DFT results

Ga1 Hf2 Nb1 (space group P4/mmm), (110) surface, slab thickness = 12.1 Å / HISS (remark: doubtful: it includes the strain energy of another functional's geometry) / surface energy: 2.06 J/m²
Ru1 V2 (space group P-3m1), (11-20) surface, slab thickness = 10.3 Å / PET-OMat-S (machine-learned potential) / surface energy: 2.65 J/m²
N2 Nb1 Sc1 (space group P6_3/mmc), (11-20) surface, slab thickness = 6.1 Å / r²SCAN / surface energy: 3.02 J/m²
Al2 Pt1 Y1 Zn1 (space group I4mm), (100) surface, slab thickness = 10.2 Å / r²SCAN / surface energy: 1.51 J/m²